Calculated properties

Calculations on the (131) twin boundary of C54 TiSi₂ with an interstitial C atom (one solute per 0.73 nm² of boundary, lattice parameters ordered a < b < c) with DFT (r2SCAN) (remark: not checked against measurements) yield a segregation energy from an interstitial site in bulk TiSi2 (negative if bound) (most stable site) of -1.28 eV. Calculations on interstitial H at the metastable form of the coincidence interface of C54 TiSi2(001) with N-terminated TiN(111) (most stable interstitial site, one solute atom per 1.38 nm², matched at 7:19 surface cells, rotated by 4.2°, TiN strained by -3.1% and -3.6%, with a the shortest axis and c the longest) with DFT (r2SCAN) (remark: not checked against measurements; an idealized interface, with no sites tried inside the TiN; the clean interface may be only metastable) yield a segregation energy from an interstitial site in bulk TiSi2 (negative if bound) of -0.71 eV. With DFT (r2SCAN), we obtain for interstitial F at the coincidence interface of C54 TiSi2(001) with Si-terminated 3C-SiC(111) (one solute atom in 0.59 nm², cells matched 3:7 at the surfaces, in-plane twist 10.7°, SiC strains 1.6% and 1%, abc setting ordered shortest to longest) (remark: not checked against measurements; an idealized interface, with no sites tried inside the SiC) a segregation energy from an interstitial site in bulk TiSi2 (negative if bound) (most stable site) of -2.19 eV. With RPBE+D4, we obtain for interstitial H at the coincidence interface of C54 TiSi2(001) with two sheets of graphene (one solute atom per 0.59 nm², matched at 1:4 surface cells, rotated by 0.1°, graphene strained by -2.8% and -3.4%, with a the shortest axis and c the longest) (remark: not checked against measurements; an idealized interface, with no sites tried inside the graphene) a segregation energy from an interstitial site in bulk TiSi2 (negative if bound) (most stable site) of -0.59 eV. Calculations on interstitial H at the coherent interface of C54 TiSi2(001) with O-terminated α-quartz SiO2(0001) (one solute atom in 0.59 nm², cells matched 1:1 at the surfaces, in-plane twist 0.1°, SiO₂ strains -2.9% and -3.4%, abc setting ordered shortest to longest) with DFT (r2SCAN) (remark: not checked against measurements; an idealized interface, with no sites tried inside the SiO2) yield a segregation energy from an interstitial site in bulk TiSi2 (negative if bound) (most stable site) of -0.58 eV.